compound	system	functional	remark	q_Bader(attacked Si) [e]	AIM charge on the departing carbon atom [e]
a-SiCN:H with 39 at.% H (modeled as Si36N22C28H54)	reaction Si-C + H2O → Si-OH + H-C of one molecule with one Si-C bond, at one 1.91 Å bond picked for a low transition state, with the attacked Si bonded to 1 N and 3 C, and the leaving C to 4 Si at angles of 99°, 102° and 108° to the bond, before the molecule comes	r2SCAN+rVV10	the glass is a bond-switching model	2.85	-2.76